Computed values

formula; space group; functional; average electron effective mass [m0]
Cs2NaCrF6; R-3m; r²SCAN+U; 14.00
AgBiS2; I4_1/amd; r²SCAN; 0.16
Cs2SrZnCl6; Fm-3m; r²SCAN+rVV10; 0.45
C11H10O2; P-1; r²SCAN+rVV10; 13.00
Cu2SnTe2; C2/c; r²SCAN+rVV10; 0.21
PtTiS4; P2/m; r²SCAN+rVV10; 0.79
Ca3MgO4; Pmmm; r²SCAN; 0.67
CuMo3O10·H2O; Pnma; r²SCAN; 6.30
CaMg3GeN4; I41/a; r²SCAN; 0.29
Cu2MnAsO6; P1; r²SCAN+U; 1.30
K3AgMo2O8; P-3m1; r²SCAN; 6.00
RbCuBr6; P-1; r²SCAN+rVV10; 0.63
NaCoZnH6; P312; r²SCAN; 0.94
NdTbCl3; C2/m; r²SCAN+rVV10; 1.80
PdS2; P21/c; r²SCAN+rVV10; 0.62
Cs2KBP2; C2/m; r²SCAN+rVV10; 0.97
Na3PtRh3O8; R-3m; r²SCAN; 1.40
CoPaI6; P-31m; r²SCAN+U+rVV10; 14.00
KY3F10; Fm-3m; r²SCAN; 1.20
IrI2Br; C2/m; r²SCAN+rVV10; 0.98
RbK3Br4; Cmmm; r²SCAN+rVV10; 0.39
Li2(BH4)(NH2); R-3; r²SCAN; 0.82
SrY2Se4; Cmcm; r²SCAN+rVV10; 0.52
SrCu2GeSe4; Pmn2_1; r²SCAN+rVV10; 0.18
Ca3In2NpN6; C2/m; r²SCAN; 2.40
Na3U2VS6; C2/m; r²SCAN; 24.00
CsK2Ag3P2; R-3m; r²SCAN+rVV10; 0.30
C2H3CuN4S; P2_1/c; r²SCAN+rVV10; 9.90
AgPu2O8; C2/m; r²SCAN; 1.30
Na3Ga3Te2O12 garnet; -; r²SCAN; 0.38
Ba2Mg7H18; P-1; r²SCAN; 1.10
RbErO2; R-3m; r²SCAN; 0.57